DFT results

formula, symmetry, system, theory, remark, result, observed
zinc-blende GaAs, F-43m, "(110) surface, 6.0 Å film", GGA-PBEsol, -, electron affinity (EA) 4.9 eV, "electron affinity 4.07 eV (single crystal, (110) face, photoelectric threshold minus gap)"
rhombohedral Ba₃O₈Ta₂, #166, -, SevenNet-l3i5+D3(BJ) (machine-learned potential), -, formation energy per atom -3.0 eV per atom, -
trigonal Fe₈Hf₂MoW, #156, -, optB88-vdW, doubtful, density of states within about 0.4 eV of the Fermi energy 1.320 states/eV per atom; near-E_F spin polarization 1.32 %; largest single-site spin moment (m_max) 0.968 Bohr magnetons, -
InN, F-43m, "C substituting for N, 1 in 16", WC, doubtful: it includes the strain energy of another functional's geometry, substitution energy E_sub 3.1 eV, -
CaTa2O6, P42/mnm, "(100) surface, 4.9 Å film", GGA-PBE, -, surface energy per unit area 0.7 J/m^2, -
Al3InGa2As6, P1, -, GGA-PBEsol, -, "E_mix (ref. In₂GaAs₃ and Al₂GaAs₃, both Imm2) 2.978 meV atom⁻¹", -
monoclinic NbO₃Ta, #8, -, GGA-PBEsol, -, V/N 11 Å^3/atom, -
Sn4S3O5, P1, -, MACE-MPA-0+D3(BJ) (machine-learned potential), -, B_0 75 GPa, -
monoclinic La₂LuO₉Y₃, #8, -, GGA-PBE, -, lattice parameter along the a axis 14.32 Å; b lattice parameter 3.583 Å; unit-cell parameter c 8.802 Å, -
hexagonal CHf₃N₂, #182, "(10-10) surface, thickness t = 4.7 Å", GGA-PBEsol, -, work function φ 3.9 eV, -
tetragonal GeS₄Sc₂, #119, "(100) surface, thickness t = 5.2 Å", GGA-PBEsol, -, ⟨d_NN⟩ 2.427 Å; slab thickness d between the centres of the outermost atoms 3.399 Å; shortest interatomic distance 2.412 Å, -
orthorhombic AsGa₃P₂, #36, "(110) surface, thickness t = 11.4 Å", GGA-PBE, -, electron affinity (EA) 3.9 eV, -
orthorhombic Ge₄NbTi, #22, -, GGA-PBEsol, -, lattice parameter along the a axis 4.984 Å; b lattice parameter 8.575 Å; unit-cell parameter c 8.805 Å; volumetric mass density 7.613 g cm⁻³; ⟨d_NN⟩ 2.622 Å; shortest interatomic distance 2.615 Å, -
hexagonal Be₂BrN₂Y, #187, "substitutional selenium on the bromine site, 1 of 4 replaced", LAK, "doubtful: the average over energy may be far from the value at the Fermi level itself, and can even change the other way", density of states within about 0.4 eV of the Fermi energy 0.236 states/eV per atom, -
Ba2Sr2HfZr3O12, P4mm, -, GGA-PBEsol, -, conduction-band effective mass 0.48 m₀, -
trigonal MoSSe, #164, "ultrathin sheet, number of layers: 2", DFT-LDA, -, E_vac − E_VBM 4.7 eV, -
tetragonal ordered Sc₀.₅In₀.₅N, #123, "(110) surface, thickness t = 9.2 Å", r²SCAN+D3(BJ)-ATM, -, surface energy per unit area 1.3 J/m^2, -
orthorhombic ordered Hf₀.₈Zr₀.₂C, #71, -, r2SCAN meta-GGA, -, volumetric mass density 11.43 g cm⁻³; ⟨d_NN⟩ 2.318 Å; lattice parameter along the a axis 3.289 Å; b lattice parameter 4.647 Å; unit-cell parameter c 16.44 Å; C–neighbour distance averaged over the 6 closest atoms 2.325 Å, -
trigonal As₂Mn₂Sr, #164, "(11-20) surface, thickness t = 7.9 Å", r2SCAN meta-GGA, not the ground state; doubtful: it includes the strain energy of another functional's geometry, surface energy per unit area 0.7 J/m^2, -
tetragonal B₄Y, #127, "substitutional selenium on the boron site (site 2 of 3), 1 of 32 replaced", GGA-PBE, doubtful: it includes the strain energy of another functional's geometry, substitution energy E_sub 7.2 eV, -
TaNbMo2O8, P-1, -, GGA-PBE, -, Nb–neighbour distance averaged over the 6 closest atoms 2.059 Å, -
monoclinic In₆SSe₅, #8, "ultrathin sheet, number of layers: 2", PBE0@PBE, -, theoretical smallest direct gap 2.347 eV, -
rhombohedral Ge₅Pb₃Sn₂, #160, -, r2SCAN meta-GGA, -, density of states within about 0.4 eV of the Fermi energy 0.105 states/eV per atom, -
TiNbGe2Si2, C2, "(100) surface, 4.3 Å film", GGA-PBE, doubtful: it includes the strain energy of another functional's geometry, surface energy per unit area 1.4 J/m^2, -